According to SevenNet-0 (machine-learned potential), Si at the N position (site 5 of 6) in monoclinic ScAl₅N₆ [Cm] (1/18 substitution) has a substitution energy of 5.69 eV.

According to DFT-r2SCAN, Sb substituting for Mo in WMoSe2Te2 [P-6m2] (1 in 4) (remark: doubtful: it includes the strain energy of another functional's geometry) has a substitution energy of 3.44 eV.

At the SevenNet-l3i5 (machine-learned potential) level, B at the Si position in tetragonal GeSi₂N₄ [I4̄2d] (1/8 substitution) shows a substitution energy of 2.18 eV.

According to PET-OMat-S (machine-learned potential), Zn at the Mn position in tetragonal RbMnSb [P4/nmm] (at a (001) biaxial strain of -1.5% (ordered structure's axes), site fraction 1/8) has a substitution energy of -0.80 eV.

According to MACE-MPA-0 (machine-learned potential), Ga substituting for Ge (site 1 of 2) in Ti2GeSi3 [P2] (1 in 6) has a substitution energy of 0.17 eV.

According to DFT-r2SCAN, Bi at the Se position in trigonal CdBeSeTe [P3m1] (1/9 substitution) (remark: doubtful: it includes the strain energy of another functional's geometry) has a substitution energy of 3.18 eV.

At the PET-MAD-S 1.6 (machine-learned potential) level, Sb at the Se position (site 3 of 3) in a sheet of As₂Se₃ (1/18 substitution) shows a substitution energy of 0.96 eV.

At the DFT (LDA) level, As at the S position in trigonal ZrHfS₂Se₂ [P3̄m1] (1/8 substitution) (remark: doubtful: it includes the strain energy of another functional's geometry) shows a substitution energy of 2.47 eV.

According to DFT-PBE, O substituting for S (next to 6 Zr) in ZrWCS [P-6m2] (1 in 8) (remark: doubtful: it includes the strain energy of another functional's geometry) has a substitution energy of -1.23 eV.

According to DFT-r2SCAN, F at the O position (site 3 of 5) in triclinic In₂PO₅ [P1̄] (1/20 substitution) (remark: doubtful: it includes the strain energy of another functional's geometry) has a substitution energy of 1.53 eV.

According to DFT (LDA), Pb at the Ga position in trigonal In₃GaSe₃S [P3m1] (1/4 substitution) (remark: doubtful: it includes the strain energy of another functional's geometry) has a substitution energy of 1.28 eV.

At the DFT-PBE level, Cd substituting for Cu in Cu2O [Pn-3m] (1 in 16) (remark: doubtful: it includes the strain energy of another functional's geometry) shows a substitution energy of 0.22 eV.

According to DFT-PBE, Nb at the vanadium position (3-fold site) in orthorhombic V₅B₂Si [Fmmm] (1/20 substitution) has a substitution energy of 0.32 eV.

According to MS2, Pb at the In position (site 1 of 2) in monoclinic InGaPSb [Pm] (1/8 substitution) (remark: doubtful: it includes the strain energy of another functional's geometry) has a substitution energy of 1.03 eV.

At the PBE+D3(BJ) level, Cl at the S position (next to 3 Ta) in hexagonal TaWS₄ [P6̄m2] (1/16 substitution) shows a substitution energy of -0.55 eV.

At the LAK level, As at the O position (next to 5 Mg and 1 Zn) in monoclinic Mg₄ZnO₅ [C2/m] (1/15 substitution) (remark: doubtful: it includes the strain energy of another functional's geometry) shows a substitution energy of 10.35 eV.

According to PBE+D3, In at the Si position in rhombohedral HgSiN₂ [R3m] (1/7 substitution) (remark: doubtful: it includes the strain energy of another functional's geometry) has a substitution energy of 1.01 eV.

At the DFT-PBEsol level, Cu at the Pd position (14-fold site) in tetragonal TiWPd₂Si₄ [P4/mmm] (1/8 substitution) shows a substitution energy of 0.95 eV.

At the TPSS level, a substitutional W atom in hcp Li (1/48 substitution) shows a substitution energy of 4.59 eV.

According to PET-OMat-S (machine-learned potential), Ga at the Pb position (site 2 of 2) in monoclinic Pb₃Se₂Te [C2/m] (1/15 substitution) has a substitution energy of 0.56 eV.

According to DFT-PBEsol, Al substituting for Ge (site 2 of 5) in Ge9Si [I-4m2] (1 in 27) has a substitution energy of 0.44 eV.

At the DFT-PBEsol level, Cl at the Te position in rhombohedral In₂CTe [R3m] (1/7 substitution) shows a substitution energy of -0.53 eV.

At the r2SCAN+rVV10 level, Ta at the W position (next to 4 Se, 2 Te and 2 W) in monoclinic W₃MoSe₄Te₄ [Pm] (1/6 substitution) shows a substitution energy of -0.84 eV.

At the DFT-PBEsol level, Hf substituting for Ti in ThTi2O6 [C2/c] (1 in 8) (remark: doubtful: the cell isn't fully relaxed) shows a substitution energy of -0.64 eV.